1. gas-phase reaction Rh(dmap)3 + NH3 → Rh(NH2)(dmap)2 + Hdmap, dmap: 1-dimethylamino-2-propoxo: PBE0-D3(BJ) (remark: not checked against measurements; the saddle lies below the separated products; the reactants first form a complex; the barrier from the reactants' complex may be much higher) single-step enthalpy of the transition state relative to separated reactants at 298 K -13.4 kJ mol⁻¹, entropic term ΔS‡ of the one-step barrier at 298 K and 1 bar, measured from separated reactants -133 J/(mol K)
2. gas-phase reaction SiMe2(OMe)2 + NH3 → SiMe(NH2)(OMe)2 + CH4: ωB97M-V//PBE0-D3(BJ) (remark: not checked against measurements; the barrier from the reactants' complex may be much higher) single-step enthalpy of the transition state relative to separated reactants at 298 K 200.5 kJ mol⁻¹, Gibbs free energy of activation at 298 K and 1 bar (one step, relative to separated reactants) 248 kJ mol⁻¹, Gibbs free energy of activation at 500 K and 1 bar (one step, relative to separated reactants) 279 kJ mol⁻¹, Gibbs free energy of activation at 700 K and 1 bar (one step, relative to separated reactants) 309 kJ mol⁻¹
3. gas-phase reaction SiMe4 + H2O → SiMe3(OH) + CH4: ωB97M-V//PBE0-D3(BJ) (remark: not checked against measurements; the barrier from the reactants' complex may be much higher) single-step enthalpy of the transition state relative to separated reactants at 298 K 196.9 kJ mol⁻¹, Gibbs free energy of activation at 298 K and 1 bar (one step, relative to separated reactants) 238 kJ mol⁻¹, Gibbs free energy of activation at 500 K and 1 bar (one step, relative to separated reactants) 266 kJ mol⁻¹, Gibbs free energy of activation at 700 K and 1 bar (one step, relative to separated reactants) 295 kJ mol⁻¹
4. gas-phase reaction SiI3OCH(CH3)2 → CH3CHCH2 + SiI3OH: r2SCAN+rVV10//PBE0-D3(BJ) (remark: the same calculation in ωB97M-V missed its lab check on main-group barriers) transition-state enthalpy relative to reactants at 298 K, one step 196.0 kJ mol⁻¹
5. gas-phase reaction Ti(N(CH3)2)4 + cyclo[CH2SiH2CH2SiH2] → Ti(CH2SiH2CH2SiH2N(CH3)2)(N(CH3)2)3, second reactant: a molecular model of a carbosilane ring of two Si; surface modeled: a low-k organosilicate: ωB97M-V//ωB97X-D3(BJ) (remark: not checked against measurements; another of the model's groups binds in the highest saddle, which may lie too low) ΔH‡(298 K) relative to separated reactants on the singlet surface 61.7 kJ mol⁻¹
6. gas-phase reaction SiH3Cl → SiHCl + H2: ωB97M-V//PBE0-D3(BJ) (remark: this method missed its lab check on main-group barriers) transition-state enthalpy relative to reactants at 298 K, one step 261.2 kJ mol⁻¹
7. gas-phase reaction Zr(NEtMe)4 + HF → ZrF(NEtMe)3 + HNEtMe: r2SCAN-D4//PBE0-D3(BJ) (remark: not checked against measurements; the reactants first form a complex; the barrier from the reactants' complex may be much higher) single-step enthalpy of the transition state relative to separated reactants at 298 K -59.5 kJ mol⁻¹
8. gas-phase reaction Al(CH3)3 + HOSiH2OSiH2OH → Al(OSiH2OSiH2OH)(CH3)2 + CH4, second reactant: a molecular model of a pair of neighbouring silanols; surface modeled: silica: r2SCAN-D4//ωB97X-D3(BJ) (remark: not checked against measurements; a proton relay through the neighboring OH wasn't searched, and can be far lower) ΔH‡(298 K) relative to separated reactants on the singlet surface -43.2 kJ mol⁻¹
9. gas-phase reaction SiH3Cl + NH3 → SiH2Cl(NH2) + H2: CCSD(T)//PBE0-D3(BJ) (remark: not checked against measurements; the barrier from the reactants' complex may be much higher) single-step enthalpy of the transition state relative to separated reactants at 298 K 147.5 kJ mol⁻¹
10. gas-phase abstraction SiH(N(CH3)2)3 + H → Si(N(CH3)2)3 + H2: r2SCAN-D4//ωB97X-D3(BJ) (remark: the same calculation in ωB97M-V missed its lab check on activation energies; part of the path wasn't followed, so the barrier may be higher) doublet TS enthalpy relative to isolated reactants (T = 298 K) -19.0 kJ mol⁻¹
11. gas-phase reaction ZnCl(OEt) → ZnHCl + MeCHO: PBE0-D3(BJ) (remark: not checked against measurements) HTS − H_reactants at 298 K, single step 138.1 kJ mol⁻¹, one-step activation entropy at 298 K and 1 bar -9 J/(mol K)
12. the gas-phase reaction ZrCp2Cl2 + HF → ZrCp2FCl + HCl: ωB97M-V//PBE0-D3(BJ) (remark: not checked against measurements; the barrier from the reactants' complex may be much higher) single-step enthalpy of the transition state relative to separated reactants at 298 K 9.8 kJ mol⁻¹, Gibbs free energy of activation at 298 K and 1 bar (one step, relative to separated reactants) 56 kJ mol⁻¹, Gibbs free energy of activation at 500 K and 1 bar (one step, relative to separated reactants) 87 kJ mol⁻¹, Gibbs free energy of activation at 700 K and 1 bar (one step, relative to separated reactants) 119 kJ mol⁻¹
13. gas-phase reaction Pb(OMe)4 → PbH(OMe)3 + HCHO: PBE0-D3(BJ) (remark: not checked against measurements) HTS − H_reactants at 298 K, single step 174.7 kJ mol⁻¹, one-step activation entropy at 298 K and 1 bar -11 J/(mol K)
14. gas-phase reaction Ru(dmap)3 + H2O → Ru(OH)(dmap)2 + Hdmap, dmap: 1-dimethylamino-2-propoxo: ωB97M(2)//PBE0-D3(BJ) (remark: not checked against measurements; the saddle lies below the separated products; the reactants first form a complex; the barrier from the reactants' complex may be much higher) single-step enthalpy of the transition state relative to separated reactants at 298 K -9.4 kJ mol⁻¹
15. the gas-phase reaction TeH(NEt2) → Te + HNEt2: r2SCAN-D4//PBE0-D3(BJ) (remark: not checked against measurements; the products need a change of spin) HTS − H_reactants at 298 K, single step 118.8 kJ mol⁻¹
16. gas-phase reaction HfCpCl3 + cyclo[OSiH2OSiH2OSiH2OSiH2] → Hf(OSiH2OSiH2OSiH2OSiH2(cyclo[CHCHCHCHCH]))Cl3, second reactant: a molecular model of a siloxane ring of four Si; surface modeled: silica: PW6B95-D3(BJ)//ωB97X-D3(BJ) (remark: not checked against measurements; another of the model's groups binds in the highest saddle, which may lie too low) ΔH‡(298 K) relative to separated reactants on the singlet surface 140.8 kJ mol⁻¹
17. the gas-phase protolysis WH2Cp2 + HI → WHCp2I + H2: PBE0-D3(BJ)//ωB97X-D3(BJ) (remark: the same calculation in ωB97M-V missed its lab check on activation energies) ΔH‡(298 K) relative to separated reactants on the singlet surface 78.1 kJ mol⁻¹
18. gas-phase conversion of MoO2Br2 to MoO2BrI via protonolysis by HI with release of HBr: PBE0-D3(BJ)//ωB97X-D3(BJ) (remark: the same calculation in ωB97M-V missed its lab check on activation energies) ΔH‡(298 K) relative to separated reactants on the singlet surface 41.8 kJ mol⁻¹
19. gas-phase reaction GaH3 → GaH + H2: r2SCAN-D4//PBE0-D3(BJ) (remark: not checked against measurements) HTS − H_reactants at 298 K, single step 217.4 kJ mol⁻¹
20. the gas-phase reaction AlH2(iPr) → AlH3 + propene: ωB97M(2)//PBE0-D3(BJ) (remark: the same calculation in ωB97M-V missed its lab check) HTS − H_reactants at 298 K, single step 119.6 kJ mol⁻¹
21. gas-phase insertion reaction of SiF2 with PtCl2(CO)2 giving Pt(SiClF2)Cl(CO)2: ωB97M-V//ωB97X-D3(BJ) (remark: this method missed its lab check on activation energies; a lower saddle may exist) ΔH‡(298 K) relative to separated reactants on the singlet surface -4.3 kJ mol⁻¹
22. gas-phase ligand exchange Mo(CH2CHCH2)Cp(CO)2 + Si2H6 → MoHCp(CO)2 + CH2CHCH2SiH2SiH3: PW6B95-D3(BJ)//ωB97X-D3(BJ) (remark: not checked against measurements) ΔH‡(298 K) relative to separated reactants on the singlet surface 152.3 kJ mol⁻¹
23. gas-phase ligand exchange between Si(CH3)3(N(CH3)2) and Si2H6 to give SiH(CH3)2(N(CH3)2) and CH3SiH2SiH3: PW6B95-D3(BJ)//ωB97X-D3(BJ) (remark: not checked against measurements) ΔH‡(298 K) relative to separated reactants on the singlet surface 259.3 kJ mol⁻¹
24. the gas-phase ligand exchange GeCl4 + Al(N(CH3)2)3 → GeCl3N(CH3)2 + Al(N(CH3)2)2Cl: ωB97M-V//ωB97X-D3(BJ) (remark: not checked against measurements) ΔH‡(298 K) relative to separated reactants on the singlet surface -7.3 kJ mol⁻¹
25. gas-phase reaction P(NHtBu)3 → P(NH2)(NHtBu)2 + Me2C=CH2: ωB97M-V//PBE0-D3(BJ) (remark: not checked against measurements) HTS − H_reactants at 298 K, single step 283.6 kJ mol⁻¹, single-step barrier height in Gibbs free energy at 298 K and 1 bar 282 kJ mol⁻¹, single-step barrier height in Gibbs free energy at 500 K and 1 bar 281 kJ mol⁻¹, single-step barrier height in Gibbs free energy at 700 K and 1 bar 280 kJ mol⁻¹
26. gas-phase reaction WOBr4 + H2 → W(O)HBr3 + HBr: CCSD(T)//PBE0-D3(BJ) (remark: not checked against measurements) single-step enthalpy of the transition state relative to separated reactants at 298 K 107.2 kJ mol⁻¹
27. metathesis reaction TaI5 + SiH2Cl2 → TaHI4 + SiHCl2I in the gas phase: ωB97M-V//ωB97X-D3(BJ) (remark: not checked against measurements) ΔH‡(298 K) relative to separated reactants on the singlet surface 63.2 kJ mol⁻¹
28. gas-phase reaction Al(N(CH3)2)2(CH3O) → AlH(N(CH3)2)(CH3O) + CH3NCH2: r2SCAN-D4//PBE0-D3(BJ) (remark: the same calculation in ωB97M-V missed its lab check on main-group barriers; the saddle lies below the separated products) transition-state enthalpy relative to reactants at 298 K, one step 160.1 kJ mol⁻¹
29. gas-phase reaction Pt(CH3)2(CO)2 → Pt(CO)2 + C2H6: RPBE//PBE0-D3(BJ) (remark: the same calculation in ωB97M-V missed its lab check on main-group barriers) transition-state enthalpy relative to reactants at 298 K, one step 170.3 kJ mol⁻¹
30. gas-phase reaction Zn(iPr)2 → ZnH(iPr) + propene: ωB97M(2)//PBE0-D3(BJ) (remark: not checked against measurements) HTS − H_reactants at 298 K, single step 187.8 kJ mol⁻¹
31. gas-phase reaction Mo(CH2CHCH2)4 → Mo(CH2CHCH2)2(CH2CHCH) + CH3CHCH2: CCSD(T)//PBE0-D3(BJ) (remark: the same calculation in ωB97M-V missed its lab check on main-group barriers) transition-state enthalpy relative to reactants at 298 K, one step 233.5 kJ mol⁻¹
32. the gas-phase reaction In(NEt2)3 + H2S → In(NEt2)2(SH) + HNEt2: ωB97M-V (remark: not checked against measurements; the reactants first form a complex; the barrier from the reactants' complex may be much higher) single-step enthalpy of the transition state relative to separated reactants at 298 K -28.5 kJ mol⁻¹, Gibbs free energy of activation at 298 K and 1 bar (one step, relative to separated reactants) 26 kJ mol⁻¹, Gibbs free energy of activation at 500 K and 1 bar (one step, relative to separated reactants) 63 kJ mol⁻¹, Gibbs free energy of activation at 700 K and 1 bar (one step, relative to separated reactants) 98 kJ mol⁻¹, entropic term ΔS‡ of the one-step barrier at 298 K and 1 bar, measured from separated reactants -184 J/(mol K)